Calculated properties

Within PBE bands corrected to HSE06 with PBE electron-phonon scattering, in an energy-diffusion equation, a 4 µm, 2 × 10¹⁵ cm⁻³ doped 4H-Al3GaN4 epilayer is found to have an electric field at αn = 10⁴ cm⁻¹ of 6.31 MV/cm. a 10 um, 1E16/cm3 doped 3C-C drift region was studied in PBE bands corrected to HSE06 with PBE electron-phonon scattering, in an energy-diffusion equation, where its electric field at αn = 10⁴ cm⁻¹ equals 5.22 MV/cm. a 20 µm thick 3C-AlGaN2 layer doped at 4 × 10¹⁵ cm⁻³ was studied in PBE bands corrected to HSE06 with PBE electron-phonon scattering, in an energy-diffusion equation, where its electric field at αn = 10⁴ cm⁻¹ equals 3.75 MV/cm. Within PBE bands corrected to HSE06 with PBE electron-phonon scattering, in an energy-diffusion equation, a 10 µm thick 3C-Al3GaN4 layer doped at 2 × 10¹⁵ cm⁻³ is found to have an electric field at αn = 10⁴ cm⁻¹ of 3.71 MV/cm.